DFT results

r2SCAN predicts that GaAlAs2 (P-4m2) with Be on 12.5% of the Ga sites (1.4×10²¹ cm⁻³) (ordered alloy, periodic array of neutral dopants, at the undoped r2SCAN lattice, site symmetry -42m) (remark: not checked against measurements) has an average first-shell distance around beryllium of 2.309 Å, a Be off-center displacement of 0.00 Å and an avg. NN bond length of the replaced host atom (undoped) of 2.460 Å. r2SCAN gives 4H-SiC:Be (P63mc, 1.56% of C sites, [Be] = 7.6×10²⁰ cm⁻³) (periodic array of neutral dopants, site beside 4 Si (quasi-cubic), at the undoped r2SCAN lattice, site symmetry 3m) (remark: not checked against measurements; another form is close in energy, and other methods may prefer it) an average first-shell distance around beryllium of 2.039 Å, a min. NN distance of Be of 1.978 Å, a longest bond distance from Be to its first coordination shell of 2.060 Å, a Be off-center displacement of 0.07 Å, a magnetic moment per dopant atom of 2 μB and an avg. NN bond length of the replaced host atom (undoped) of 1.887 Å.